First-principles data

AsN3Si2 (space group P21) | r²SCAN | density: 4.103 g/cm3 | mean nearest-neighbor separation: 1.679 Å | lattice parameter a: 4.346 Å | unit-cell edge length b: 5.903 Å | cell length c: 5.464 Å | conventional unit-cell parameter β: 91.17 degrees
MnRhSiTi (space group F-43m) | r²SCAN | density: 7.734 g/cm3 | mean nearest-neighbor separation: 2.536 Å | lattice parameter a: 5.856 Å | average distance from the Si site to its 8 nearest neighbors: 2.536 Å
Cl2Cs3F (space group P-3m1) | HSE | density: 3.594 g/cm3 | mean nearest-neighbor separation: 3.306 Å | lattice parameter a: 4.708 Å | cell length c: 11.76 Å | average distance from the Cl site to its 6 nearest neighbors: 3.463 Å
BaCdOSe (space group P63mc) | r²SCAN | density: 5.607 g/cm3 | mean nearest-neighbor separation: 2.387 Å | lattice parameter a: 4.308 Å | cell length c: 12.70 Å | average distance from the Se site to its 3 nearest neighbors: 2.684 Å
AgGaSe2 (space group P3m1) | r²SCAN | density: 5.487 g/cm3 | mean nearest-neighbor separation: 2.440 Å | lattice parameter a: 4.095 Å | cell length c: 6.991 Å | average distance from the Ag site to its 4 nearest neighbors: 2.597 Å; vs observed: AgGaSe2 (I-42d): density 5.71 g/cm³ (single crystal)
Li2S4ScY (space group P2/m) | r²SCAN | density: 2.986 g/cm3 | mean nearest-neighbor separation: 2.642 Å | lattice parameter a: 6.508 Å | unit-cell edge length b: 3.803 Å | cell length c: 6.587 Å | conventional unit-cell parameter β: 109.7 degrees
PbSnTe2 (space group Pmmn) | r²SCAN | density: 7.174 g/cm3 | mean nearest-neighbor separation: 3.194 Å | lattice parameter a: 4.557 Å | unit-cell edge length b: 6.466 Å | cell length c: 9.130 Å | average distance from the Te site to its 6 nearest neighbors: 3.228 Å
CdSeSnTe (space group P4mm) | GGA-PBEsol | density: 6.744 g/cm3 | mean nearest-neighbor separation: 2.850 Å | lattice parameter a: 4.162 Å | cell length c: 6.221 Å | average distance from the Cd site to its 3 nearest neighbors: 2.899 Å
SiZnZr2 (space group P4/mmm) | r²SCAN | density: 6.371 g/cm3 | mean nearest-neighbor separation: 2.880 Å | lattice parameter a: 3.010 Å | cell length c: 7.937 Å | average distance from the Si site to its 12 nearest neighbors: 2.903 Å
NaHS (space group I4/m) | r²SCAN | density: 1.784 g/cm3 | mean nearest-neighbor separation: 1.864 Å | lattice parameter a: 7.306 Å | cell length c: 7.823 Å | average distance from the Na site to its 4 nearest neighbors: 2.884 Å; vs observed: NaHS (rhombohedral, R-3m): density 1.79 g/cm³
Ba2PbS3 (space group P-3m1) | r²SCAN | density: 5.179 g/cm3 | mean nearest-neighbor separation: 3.118 Å | lattice parameter a: 4.448 Å | cell length c: 10.82 Å | average distance from the Ba site to its 6 nearest neighbors: 3.174 Å
Ga2LaN5Sc2 (space group R-3m) | r²SCAN | density: 6.178 g/cm3 | mean nearest-neighbor separation: 2.243 Å | lattice parameter a: 3.239 Å | cell length c: 38.91 Å | average distance from the La site to its 6 nearest neighbors: 2.478 Å
ScTaY (space group I4mm) | GGA-PBEsol | density: 7.514 g/cm3 | mean nearest-neighbor separation: 3.019 Å | lattice parameter a: 3.083 Å | cell length c: 14.63 Å | average distance from the Ta site to its 12 nearest neighbors: 3.084 Å
Cd2TlPN4 (space group Pmn21) | r²SCAN | density: 7.726 g/cm3 | mean nearest-neighbor separation: 1.874 Å | lattice parameter a: 6.621 Å | unit-cell edge length b: 6.002 Å | cell length c: 5.584 Å | average distance from the Tl site to its 4 nearest neighbors: 2.270 Å
Ga2ScY (space group Amm2) | r²SCAN | density: 5.163 g/cm3 | mean nearest-neighbor separation: 2.756 Å | lattice parameter a: 3.978 Å | unit-cell edge length b: 4.191 Å | cell length c: 10.54 Å | average distance from the Ga site to its 9 nearest neighbors: 2.905 Å
Al2As2In3Sb3 (space group R3m) | r²SCAN | density: 5.037 g/cm3 | mean nearest-neighbor separation: 2.639 Å | lattice parameter a: 4.395 Å | cell length c: 54.02 Å | average distance from the Sb site to its 4 nearest neighbors: 2.745 Å